Simulation summary

compound; symmetry; case; experiment; functional; remark; ΔEf [eV/atom]
Pt₅Ta₃W₂; P4/mmm; -; -; PBEsol; -; -0.45
BaCaOS; R3m; -; -; PBE; -; -2.25
ordered Ge₀.₅Sn₀.₅Se₂; -; two-dimensional (2D) nanosheet; -; PET-OMAD-S (machine-learned potential); -; -0.23
AgNO₃ (silver nitrate); R3c; -; AgNO3 (Pbca): formation enthalpy = -124.4 kJ/mol (298 K); SevenNet-0 (machine-learned potential); -; -0.33
NiAs-type nickel(II) sulfide; -; -; formation enthalpy = -92.8 kJ/mol (NiAs type, 298 K); PBEsol; -; -0.38
Cd₂CrMnPt₂; Pm; -; -; optB88-vdW; doubtful: it includes the strain energy of another functional's geometry; 0.07
2H-copper indium oxide; -; -; -; r²SCAN+rVV10; doubtful: it includes the strain energy of another functional's geometry; -1.37
ordered Sn₁.₅Ge₀.₅SiN₄; C2; -; -; WC; doubtful: it includes the strain energy of another functional's geometry; -0.33
Cd₆SSe₃Te₂; C2/m; -; -; r2SCAN; -; -0.55
Mg₃SeTe₂; I4̄m2; -; -; PBEsol; -; -0.94
L12 Ni₃Si; -; -; formation enthalpy = -149.1 kJ/mol (298 K); PBEsol; -; -0.53
ordered Mg₀.₈₇₅Zn₀.₁₂₅Se; Cmmm; -; -; PBEsol; -; -1.15